Computed values

Zn at the Rh/SiO2 coincidence phase boundary, (111) plane of Rh against the O-terminated (0001) plane of α-quartz SiO2 (most stable interstitial site, one solute atom per 0.81 nm², matched at 13:4 surface cells, rotated by 13.9°, SiO2 strained by -1.5% and -1.5%) was studied in DFT (r2SCAN) (remark: not checked against measurements; an idealized interface, with no sites tried inside the SiO2), where its segregation energy from a substitutional site in bulk Rh (negative if bound) equals -0.58 eV. Within DFT (r2SCAN), Al segregated to the coincidence interface between Rh(111) and TiN(001) (area per solute 1.00 nm², supercell with 16:11 surface cells, rotation angle 4.3°, in-plane strains in TiN of 2.4% and -0.8%) (remark: not checked against measurements; an idealized interface, with no sites tried inside the TiN) is found to have a segregation energy from a substitutional site in bulk Rh (negative if bound) (most stable site) of -0.14 eV. Within DFT (r2SCAN), In at the Σ5 (001) twist grain boundary in fcc Rh (one solute atom per 0.72 nm²) (remark: this method missed its lab check) is found to have a segregation energy from a substitutional site in bulk Rh (negative if bound) (most stable site) of -0.66 eV. Mn at the CSL interface of Rh(111) with two graphene layers (most open Rh site, substitutional, solute density 1 per 0.81 nm², matching ratio 13:16 surface cells, θ = 13.9°, graphene strain of -1.6% and -1.6%) was studied in r2SCAN+rVV10 (remark: not checked against measurements; an idealized interface, with no sites tried inside the graphene), where its segregation energy from a substitutional site in bulk Rh (negative if bound) equals -0.25 eV. Ni at the coincidence interface of Rh(111) with Ta-terminated WC-type TaN(0001) (one solute atom per 1.00 nm², matched at 16:13 surface cells, rotated by 13.9°, TaN strained by 1.5% and 1.5%) was studied in DFT (PBEsol) (remark: not checked against measurements; an idealized interface, with no sites tried inside the TaN), where its segregation energy from a substitutional site in bulk Rh (negative if bound) (most stable site) equals -0.29 eV. Mn at the coincidence interface of Rh(111) with bcc Ta(110) (one solute atom per 0.75 nm², matched at 6:5 surface cells, rotated by 19.5°, Ta strained by -0.4% and -2.4%) was studied in RPBE (remark: not checked against measurements; an idealized interface, with no sites tried inside the Ta), where its segregation energy from a substitutional site in bulk Rh (negative if bound) (most stable site) equals -0.05 eV. Pt at the coincidence interface of Rh(111) with Al-terminated α-Al2O3(0001) (one solute atom per 0.75 nm², matched at 3:1 surface cells, rotated by 30°, Al2O3 strained by -2.2% and -2.2%) was studied in DFT (r2SCAN) (remark: not checked against measurements; an idealized interface, with no sites tried inside the Al2O3; the cell's two interfaces act on each other across the thin layer; the host has moments that may be an artifact), where its segregation energy from a substitutional site in bulk Rh (negative if bound) (most stable site) equals 0.02 eV.